Simulation summary

Within r²SCAN+rVV10, Pt on free-standing pristine 1L 1H-WSe₂ under +4% biaxial strain (tensile) (at the lowest-energy site) is found to have a distance from the sheet's mid-plane of 1.06 Å, a Bader charge of Pt of -0.52 e, a Hirshfeld moment of Pt of 0.00 μB, a net spin moment of 0.0 μB, a shortest Pt-W distance of 2.35 Å and a shortest Pt-Se distance of 2.41 Å.
Within r²SCAN+rVV10, single Sr atom on freestanding 1T-HfSe₂ monolayer with two Se vacancies at nearest sites on opposite faces (TS for passing through the sheet) is found to have a distance from the sheet's mid-plane of 1.59 Å, a Bader charge of Sr of 1.46 e, a shortest Sr-Se distance of 3.13 Å, a shortest Sr-Hf distance of 3.49 Å and a deformation energy of the sheet of 2.43 eV.